ZrNb2CN2 (P-3m1) by r²SCAN -> heat of formation -1.27 eV per atom
Ca3SO5 (Imm2) by r²SCAN -> heat of formation -2.06 eV per atom
Hf4TiVN4 (Cm) by optB88-vdW (remark: doubtful: it includes the strain energy of another functional's geometry) -> heat of formation -1.73 eV per atom
Mg3Rh2NiIn3 (P-62m) by r2SCAN+rVV10 -> heat of formation -0.33 eV per atom
CaAg4P2 (Cmmm) by r2SCAN+D3(BJ) -> heat of formation -0.36 eV per atom
Li2TiTeO6 (R3) by rMS-RPBEl (remark: doubtful: it includes the strain energy of another functional's geometry) -> heat of formation -1.89 eV per atom
ordered Cs0.5Na0.5Li2Bi (P3m1) by HSE06 -> heat of formation -0.54 eV per atom
Ca2Mn3O8 (C2/m) by r2SCAN+rVV10 (remark: not the ground state; doubtful: it includes the strain energy of another functional's geometry) -> heat of formation -2.59 eV per atom
Hf2Sn (I4/mcm) by LDA (remark: doubtful: it includes the strain energy of another functional's geometry) -> heat of formation -0.29 eV per atom
ordered W0.5Mo0.5Se0.125S0.125Te1.75 (P1) by LDA (remark: doubtful: it includes the strain energy of another functional's geometry) -> heat of formation -0.27 eV per atom
Zn3Ta2O8 (C2/c) by SevenNet-0 (machine-learned potential) -> heat of formation -2.24 eV per atom
ordered Sr0.5Ca0.5Mg2O3 (C2) by SevenNet-l3i5+D3(BJ) (machine-learned potential) -> heat of formation -2.73 eV per atom